Computed values

Calculations on Mn substituting for Al at the coincidence interface of Al-terminated θ-CuAl2(001) with Ti(0001) (most stable site, one solute atom per 1.08 nm², matched at 3:15 surface cells, rotated by 15°, Ti strained by 0.1% and -3.6%) with r2SCAN meta-GGA (remark: an idealized interface, with no sites tried inside the Ti; the partner has distorted; the host has moments that may be an artifact; the interface was relaxed in a higher electronic state) yield a distance between the manganese solute and its closest copper neighbor of 2.61 Å, a distance between the manganese solute and its closest aluminum neighbor of 2.69 Å, a Hirshfeld-projected local moment on the Mn impurity atom of 3.77 μ_B and an atomic volume of the Mn solute (Voronoi) of 15.6 Å³.